Calculated properties

hybrid DFT (HSE06) run on Cd3Zn2Se4Te (Imm2) finished: theoretical widest gap near the Fermi level = 1.254 eV, theoretical gap between filled and empty levels = 1.254 eV